Task: estimate the LDA result for Sr2BaSiO5 (space group #69) (remark: doubtful: it includes the strain energy of another functional's geometry).
Answer: energy relative to the composition-weighted average of Ba3SiO5 and Sr3SiO5 in their I4/mcm forms 49.72 meV/atom